Simulation summary

r²SCAN+SOC gives p-type carriers in Ca4Bi6O13 (Amm2) a peak relaxation-time-normalized power factor at 300 K of 8.1 ×10¹⁰ W/(m K² s), a peak relaxation-time-normalized power factor at 600 K of 13 ×10¹⁰ W/(m K² s) and a peak relaxation-time-normalized power factor at 900 K of 16 ×10¹⁰ W/(m K² s).
r²SCAN+SOC gives p-type carriers in HgCd3O4 (Pmn2_1) (remark: The undoped crystal's own electrons and holes change the coefficient by 10 μV/K or more up to 10²⁰ per cm³ at 300 K, up to 10²⁰ at 600 K and up to 10²¹ at 900 K, and the second set's often at heavier doping and lower temperature too. Those values, of which some even have their sign reversed, hang on the gap, and on giving electrons and holes the same relaxation time. r2SCAN usually makes a gap too narrow. HSE06 gives these bands a gap of 0.56 eV) a maximum power factor divided by relaxation time at 300 K with a Seebeck coefficient magnitude of at least 100 μV/K of 9.2 ×10¹⁰ W/(m K² s).
HSE06+SOC predicts that holes in ZnTiF6 (R-3) has a peak relaxation-time-normalized power factor at 300 K of 28 ×10¹⁰ W/(m K² s), a peak relaxation-time-normalized power factor at 600 K of 35 ×10¹⁰ W/(m K² s) and a peak relaxation-time-normalized power factor at 900 K of 32 ×10¹⁰ W/(m K² s).
HSE06+SOC predicts that electron transport in orthorhombic barium difluoride (Pnma) has a peak relaxation-time-normalized power factor at 300 K of 5.9 ×10¹⁰ W/(m K² s), a peak relaxation-time-normalized power factor at 600 K of 17 ×10¹⁰ W/(m K² s) and a peak relaxation-time-normalized power factor at 900 K of 30 ×10¹⁰ W/(m K² s).